LAK with a full core hole on r²SCAN geometries predicts that a hydroxyl's O at interstitial H (charge +1) in a-InGaZnO (In:Ga:Zn = 1:3:2) (remark: such values missed their lab check; a learned potential made the glass; some sites include a lasting rearrangement of the glass) has a site-averaged oxygen K-edge X-ray absorption centroid shift (3 sites bonded to 1 indium and 1 zinc atoms, each referenced to the same atom without the defect) of 0.65 eV and a site-averaged oxygen K-edge X-ray absorption centroid shift (5 sites bonded to 1 indium and 2 zinc atoms, each referenced to the same atom without the defect) of 0.91 eV.